Calculated properties

Within ωB97M-V/C-PCM//B3LYP-D4, the Si–O bond-breaking reaction of the SiO$_2$ model cluster Si(OSiH$_3$)$_3$-OH with HF and AcOH in water (with 3 extra water molecules treated explicitly, 1 mol L⁻¹ preassembled etchant, via an associative pathway) (remark: this method missed its lab check) is found to have a Gibbs energy barrier at 25 °C (largest rise from the reactants or any minimum reached first) of 62.5 kJ/mol and a log10 of the Eyring rate per bond in s⁻¹ (25 °C, 1 mol/L of preassociated etchant) of 1.8.